Calculated properties

* reaction 1/2 [CoCl2]2(g) + 1/3 B2H6(g) → Co(s) + 2/3 BCl3(g) + H2(g): RPBE//rev-vdW-DF2 (remark: this method missed its lab check, putting depositions too far uphill) ΔE_elec of reaction -1.18 eV, ΔG_rxn (200 °C, each gas at 1 bar) -1.58 eV, ΔG_rxn (300 °C, each gas at 1 bar) -1.64 eV, ΔG_rxn (400 °C, each gas at 1 bar) -1.70 eV
* reaction Ru(hfac)2(CO)2(g) + 2 AlH3(N(CH3)3)(g) → Ru(s) + 2 AlH2(hfac)(g) + 2 N(CH3)3(g) + 2 CO(g) + H2(g), hfac: hexafluoroacetylacetonate: r2SCAN+rVV10//rev-vdW-DF2 (remark: this method missed its lab check, putting depositions too far uphill) ΔE_elec of reaction 0.35 eV, ΔG_rxn (200 °C, each gas at 1 bar) -2.89 eV, ΔG_rxn (300 °C, each gas at 1 bar) -3.50 eV, ΔG_rxn (400 °C, each gas at 1 bar) -4.11 eV